Calculated properties

At the hybrid DFT (HSE06) level, a substitutional Ta impurity at the Hf site adjacent to interstitial H (Ta<sub>Hf</sub>–H<sub>i</sub>) in hafnium oxide HfO<sub>2</sub> (space group Pca2<sub>1</sub>, orthorhombic) (charge -3, spin 1/2, about C1 symmetry) (remark: the electron may be partly the host's own) shows a net spin on all the H atoms of 0.07 electrons, a net spin on all the Hf atoms of 0.05 electrons, a net spin on all the O atoms of 0.22 electrons and a net spin on all the Ta atoms of 0.66 electrons.